[PBEsol] YScGe (I4/mmm): heat of formation = -0.80 eV atom⁻¹
[PBEsol] ordered Mg0.125Zn0.875Te (Pm), +2.4% uniaxial strain along [100]: directional harmonic mean hole mass ⟨1/mh*⟩⁻¹ = 0.233 m₀, strain energy = 2.873 meV per atom, axial stress under uniaxial loading (tensile positive) = 1.397 GPa